Crystal & Case & Method & Remark & Ga 2p XPS binding energy shift vs. the mean over Ga atoms in the defect-free film [eV] \\
\hline
a-InGaZnO4 at a low density of 5.53 g/cm³ & Ga atom (neighbours O at 1.82, 1.86, 1.90 and 1.91 Å; nearest metal In at 3.03 Å), quenched structure 4, no defects & HSE06 ΔSCF on r²SCAN geometries & not checked against measurements; a learned potential made the glass & 0.23 \\